ordered SrAl0.5In1.5S4 (space group Pm, monoclinic) was studied in PBE+D3(BJ) (remark: doubtful: it includes the strain energy of another functional's geometry), where its energy of mixing from SrIn2S4 and SrAl2S4 in the Cccm structure equals 8.225 meV/atom.